First-principles data

Calculations on F2La2OSe (R-3m, no. 166) (at 8 GPa) with DFT-HSE06 yield a calculated band gap of 3.97 eV. Calculations on C4OS5 (Pc, no. 7) (at 4 GPa) with HSE12s yield a calculated band gap of 1.97 eV.